Relaxed structures from a DFT study of Tc on C's site in C (Fd-3m)

They can include metastable forms and reference structures, such as a clean host or a free molecule. Learned potentials proposed many of the starting structures, and made any amorphous part.

A periodic cell (C215Tc, charge -1), relaxed in HSE06:
216
Lattice="0 0 10.6793 0 -10.6793 0 10.6793 0 0" pbc="T T T"
C 4.169 -6.838 0.28
C 2.061 -4.731 0.28
C 0.441 -10.237 0.443
C 4.007 -10.238 0.442
C 7.573 -10.243 0.444
C 2.227 -8.462 0.446
C 5.822 -8.491 0.443
C 9.341 -8.459 0.443
C 0.437 -6.672 0.446
C 7.568 -6.676 0.442
C 5.793 -4.897 0.446
C 9.341 -4.892 0.442
C 0.408 -3.078 0.443
C 4.003 -3.107 0.446
C 7.568 -3.11 0.443
C 2.223 -1.331 0.442
C 5.789 -1.331 0.443
C 9.336 -1.326 0.444
C 6.694 -9.363 1.331
C 10.216 -9.363 1.337
C 3.115 -9.348 1.334
C 4.941 -7.611 1.311
C 8.455 -7.567 1.334
Tc 3.115 -5.784 1.334
C 6.678 -5.784 1.334
C 10.231 -5.784 1.334
C 1.289 -3.958 1.311
C 8.455 -4.002 1.334
C 3.115 -2.221 1.334
C 6.694 -2.206 1.337
C 10.216 -2.206 1.33
C 1.333 -0.445 1.334
C 4.897 -0.445 1.334
C 8.455 -0.445 1.334
C 1.289 -7.611 1.357
C 4.941 -3.958 1.357
C 2.223 -10.238 2.226
C 5.789 -10.237 2.224
C 9.336 -10.243 2.224
C 0.408 -8.491 2.224
C 4.003 -8.462 2.221
C 7.568 -8.459 2.224
C 5.793 -6.672 2.221
C 9.341 -6.676 2.226
C 0.437 -4.897 2.221
C 7.568 -4.892 2.226
C 2.227 -3.107 2.221
C 5.822 -3.078 2.224
C 9.341 -3.11 2.224
C 0.441 -1.331 2.224
C 4.007 -1.331 2.226
C 7.573 -1.326 2.224
C 2.061 -6.838 2.388
C 4.169 -4.731 2.388
C 1.327 -9.359 3.122
C 4.895 -9.347 3.113
C 8.453 -9.348 3.116
C 6.677 -7.564 3.113
C 10.219 -7.572 3.122
C 8.455 -5.784 3.116
C 6.69 -3.996 3.122
C 10.232 -4.005 3.113
C 1.336 -2.222 3.113
C 4.903 -2.209 3.122
C 8.457 -2.221 3.116
C 3.115 -0.445 3.116
C 6.678 -0.443 3.116
C 10.231 -0.447 3.116
C 3.092 -7.611 3.16
C 1.289 -5.808 3.16
C 4.941 -5.761 3.16
C 3.138 -3.958 3.16
C 0.441 -10.241 4.008
C 4.005 -10.237 4.008
C 7.564 -10.234 4.005
C 2.225 -8.491 4.041
C 5.784 -8.453 4.002
C 9.338 -8.459 4.008
C 0.408 -6.675 4.041
C 4.003 -6.672 4.012
C 7.568 -6.675 4.008
C 2.227 -4.897 4.012
C 5.822 -4.894 4.041
C 9.341 -4.894 4.008
C 0.446 -3.116 4.002
C 4.006 -3.078 4.041
C 7.572 -3.11 4.008
C 2.225 -1.331 4.008
C 5.789 -1.328 4.008
C 9.345 -1.335 4.005
C 3.112 -9.363 4.913
C 6.674 -9.344 4.893
C 10.232 -9.347 4.896
C 1.327 -7.572 4.909
C 4.895 -7.564 4.896
C 8.453 -7.567 4.897
C 3.115 -5.784 4.897
C 6.694 -5.781 4.913
C 10.216 -5.788 4.913
C 1.336 -4.005 4.896
C 4.903 -3.996 4.909
C 8.457 -4.002 4.897
C 3.118 -2.206 4.913
C 6.677 -2.222 4.896
C 10.235 -2.225 4.893
C 1.333 -0.447 4.897
C 4.897 -0.443 4.897
C 8.455 -0.445 4.895
C 2.225 -10.243 5.792
C 5.786 -10.234 5.783
C 9.344 -10.235 5.785
C 0.441 -8.459 5.79
C 4.005 -8.459 5.787
C 7.564 -8.455 5.783
C 2.223 -6.676 5.787
C 5.789 -6.675 5.787
C 9.336 -6.675 5.792
C 0.441 -4.894 5.787
C 4.007 -4.892 5.787
C 7.573 -4.894 5.792
C 2.225 -3.11 5.787
C 5.789 -3.11 5.79
C 9.345 -3.113 5.783
C 0.444 -1.335 5.783
C 4.005 -1.326 5.792
C 7.566 -1.334 5.785
C 1.333 -9.348 6.676
C 4.897 -9.348 6.671
C 8.455 -9.345 6.674
C 3.115 -7.567 6.674
C 6.678 -7.567 6.671
C 10.231 -7.567 6.676
C 1.333 -5.784 6.674
C 4.897 -5.784 6.674
C 8.455 -5.784 6.674
C 3.115 -4.002 6.674
C 6.678 -4.002 6.676
C 10.231 -4.002 6.671
C 1.333 -2.221 6.671
C 4.897 -2.221 6.676
C 8.455 -2.224 6.674
C 3.115 -0.445 6.674
C 6.676 -0.445 6.674
C 10.234 -0.445 6.674
C 0.444 -10.234 7.564
C 4.005 -10.243 7.555
C 7.566 -10.235 7.562
C 2.225 -8.459 7.56
C 5.789 -8.459 7.557
C 9.345 -8.455 7.564
C 0.441 -6.675 7.56
C 4.007 -6.676 7.56
C 7.573 -6.675 7.555
C 2.223 -4.892 7.56
C 5.789 -4.894 7.56
C 9.336 -4.894 7.555
C 0.441 -3.11 7.557
C 4.005 -3.11 7.56
C 7.564 -3.113 7.564
C 2.225 -1.326 7.555
C 5.786 -1.335 7.564
C 9.344 -1.334 7.562
C 3.118 -9.363 8.434
C 4.903 -7.572 8.438
C 3.115 -5.784 8.45
C 6.694 -5.788 8.434
C 10.216 -5.781 8.434
C 1.327 -3.996 8.438
C 3.112 -2.206 8.434
C 6.677 -9.347 8.451
C 10.235 -9.344 8.454
C 1.336 -7.564 8.451
C 8.457 -7.567 8.45
C 4.895 -4.005 8.451
C 8.453 -4.002 8.45
C 6.674 -2.225 8.454
C 10.232 -2.222 8.451
C 1.333 -0.443 8.45
C 4.897 -0.447 8.45
C 8.455 -0.445 8.452
C 2.225 -10.237 9.339
C 5.789 -10.241 9.339
C 9.345 -10.234 9.342
C 0.446 -8.453 9.345
C 4.006 -8.491 9.307
C 7.572 -8.459 9.339
C 2.227 -6.672 9.335
C 5.822 -6.675 9.306
C 9.341 -6.675 9.339
C 0.408 -4.894 9.307
C 4.003 -4.897 9.335
C 7.568 -4.894 9.339
C 2.225 -3.078 9.306
C 5.784 -3.116 9.345
C 9.338 -3.11 9.339
C 0.441 -1.328 9.339
C 4.005 -1.331 9.339
C 7.564 -1.335 9.342
C 4.903 -9.359 10.225
C 1.336 -9.347 10.234
C 8.457 -9.348 10.231
C 3.138 -7.611 10.187
C 6.69 -7.572 10.225
C 10.232 -7.564 10.234
C 1.289 -5.761 10.187
C 4.941 -5.808 10.187
C 8.455 -5.784 10.231
C 3.092 -3.958 10.187
C 6.677 -4.005 10.234
C 10.219 -3.996 10.225
C 1.327 -2.209 10.225
C 4.895 -2.222 10.234
C 8.453 -2.221 10.231
C 3.115 -0.445 10.231
C 6.678 -0.447 10.231
C 10.231 -0.443 10.231
